Computed values

1. MoSeTe (Pm), two-dimensional (2D) nanosheet, 2 layers: PBE+D3(BJ) density of states within about 0.2 eV of the Fermi level 0.275 states/eV per atom